First-principles data

PrRhC$_2$ [Amm2] by DFT (r2SCAN) → formation energy per atom -0.38 eV/atom
LaPaN$_2$Se [P3m1] by hybrid DFT (HSE06) → calculated direct band gap 2.98 eV